Simulation summary

- orthorhombic La4Ni3Pt [Pmm2]: HISS (remark: doubtful: it relaxed to a cell whose proportions differ from the given one's by over 8%) atomic volume 23.7 Å3/atom
- tetragonal MoPd7 [I4/mmm]: SevenNet-l3i5 (machine-learned potential) atomic volume 15.4 Å3/atom